## clean (110) surface of tungsten, tetrakis(dimethylamido)hafnium adsorbed on a full inhibitor layer of butyltrihydroxysilane (bound by Si(nBu)(OH)3 → SiC4H11O3* + ½ H2; 5.4 per nm²), less one molecule per cell,, 1.48 nm² cell, gas at 10 Pa
transition-state theory on rev-vdW-DF2//r2SCAN+rVV10 results
remark: not checked against measurements; the reference layer relaxed to a lower form; with estimated vibrations
log10 of the equilibrium fractional coverage by the intact molecule at 250 °C, ignoring reactions: -10.9